[r²SCAN] In3MoPt12 (P4/mmm, tetragonal), neutral v_Pt center (site 2 of 5), calculated in a cell of 32 atoms: mean outward shift of the defect site's first shell of neighbours = -0.022 Å, largest shift of a host atom = 0.037 Å
[PBEsol] La2PdSb2 (P6_3mc, hexagonal), neutral v_La center (site 1 of 2), calculated in a cell of 40 atoms: mean outward shift of the defect site's first shell of neighbours = -0.160 Å
[r²SCAN] InAl3PSb3 (Pmm2), neutral Sb vacancy (site 3 of 3), 32-atom cell: mean outward shift of the defect site's first shell of neighbours = -0.164 Å, largest shift of a host atom = 0.581 Å
[r²SCAN] CuIn2AsTe2 (I-4m2), neutral Cu-on-In antisite, 30-atom cell: mean outward shift of the defect site's first shell of neighbours = -0.224 Å, largest shift of a host atom = 0.257 Å
[r²SCAN] C3HfTaV (P3m1, trigonal), neutral Va_V center (site 1 of 2), calculated in a cell of 48 atoms: mean outward shift of the defect site's first shell of neighbours = 0.059 Å, largest shift of a host atom = 0.143 Å
[r²SCAN] Hf2NbO8Sc (I-4, tetragonal), neutral Sc_Hf center (8-fold site), calculated in a cell of 24 atoms: mean outward shift of the defect site's first shell of neighbours = 0.040 Å, largest shift of a host atom = 0.075 Å
[r²SCAN] Be2SeTe5Zn4 (Cm, monoclinic), neutral v_Zn center (site 3 of 4), calculated in a cell of 36 atoms: mean outward shift of the defect site's first shell of neighbours = -0.165 Å, largest shift of a host atom = 0.268 Å
[r²SCAN] In12ScSr3 (P4/mmm, tetragonal), neutral Sc_Sr center (site 2 of 2), calculated in a cell of 32 atoms: mean outward shift of the defect site's first shell of neighbours = -0.112 Å, largest shift of a host atom = 0.238 Å
[r²SCAN] K2N6NiO12Sr (Fm-3, cubic), neutral v_K center, calculated in a cell of 44 atoms: mean outward shift of the defect site's first shell of neighbours = 0.122 Å, largest shift of a host atom = 0.199 Å
[r²SCAN] Al3HfMn8 (P3m1, trigonal), neutral v_Al center (next to 4 Al and 12 Mn), calculated in a cell of 36 atoms (remark: doubtful): mean outward shift of the defect site's first shell of neighbours = 0.037 Å, largest shift of a host atom = 0.069 Å
[r²SCAN] Ga2LaPdRh (P4/nmm, tetragonal), neutral Pd_Rh center, calculated in a cell of 30 atoms: mean outward shift of the defect site's first shell of neighbours = 0.031 Å, largest shift of a host atom = 0.043 Å
[r²SCAN] Ga12Sc3Zr (P4/mmm, tetragonal), neutral v_Ga center (site 2 of 5), calculated in a cell of 32 atoms: mean outward shift of the defect site's first shell of neighbours = -0.069 Å, largest shift of a host atom = 0.147 Å
[PBEsol] Mg3HfCo8 (P3m1), neutral Mg-on-Co antisite (site 4 of 4), 36-atom cell: mean outward shift of the defect site's first shell of neighbours = 0.067 Å, largest shift of a host atom = 0.142 Å
[r²SCAN+D3(BJ)] Bi3SbSc2Te9 (P1, triclinic), neutral Te_Sc center (site 2 of 2), calculated in a cell of 30 atoms: mean outward shift of the defect site's first shell of neighbours = 0.202 Å, largest shift of a host atom = 0.427 Å
[r²SCAN+D3(BJ)] Br3Hg2Te (P2_1/c, monoclinic), neutral v_Hg center (4-fold site), calculated in a cell of 24 atoms: mean outward shift of the defect site's first shell of neighbours = 0.139 Å, largest shift of a host atom = 1.273 Å
[r²SCAN] C2Co6GaMg (Fm-3m, cubic), neutral v_Mg center, calculated in a cell of 40 atoms: mean outward shift of the defect site's first shell of neighbours = -0.025 Å, largest shift of a host atom = 0.025 Å
[r²SCAN] Y8InSn5 (I-4), neutral Y-on-Sn antisite (site 2 of 2), 28-atom cell: mean outward shift of the defect site's first shell of neighbours = 0.157 Å, largest shift of a host atom = 0.738 Å
[r²SCAN] FeMnSi (P3m1, trigonal), neutral v_Si center (next to 5 Fe and 3 Mn), calculated in a cell of 36 atoms (remark: not the ground state; doubtful): mean outward shift of the defect site's first shell of neighbours = -0.181 Å, largest shift of a host atom = 0.529 Å
[r²SCAN] MoW (P4/nmm, tetragonal), neutral v_W center (site 1 of 2), calculated in a cell of 32 atoms: mean outward shift of the defect site's first shell of neighbours = -0.022 Å, largest shift of a host atom = 0.027 Å
[r²SCAN] CuIn2 (I4_1/acd, tetragonal), neutral v_In center (11-fold site), calculated in a cell of 24 atoms: mean outward shift of the defect site's first shell of neighbours = -0.023 Å, largest shift of a host atom = 0.230 Å
[r²SCAN] NiO6Sr2Ta (I4/m, tetragonal), neutral v_O center (6-fold site), calculated in a cell of 40 atoms: mean outward shift of the defect site's first shell of neighbours = 0.131 Å, largest shift of a host atom = 0.217 Å
[r²SCAN] B2CLu (Pbam, orthorhombic), neutral C_B center (next to 2 B and 1 C), calculated in a cell of 32 atoms: mean outward shift of the defect site's first shell of neighbours = -0.069 Å, largest shift of a host atom = 0.075 Å
[r²SCAN] Ag4Ga3La2Zn (P-4m2, tetragonal), neutral v_La center, calculated in a cell of 30 atoms: mean outward shift of the defect site's first shell of neighbours = -0.009 Å, largest shift of a host atom = 0.193 Å
[r²SCAN] Na2O3S (P-3, trigonal), neutral Na_S center, calculated in a cell of 36 atoms: mean outward shift of the defect site's first shell of neighbours = -0.018 Å, largest shift of a host atom = 0.506 Å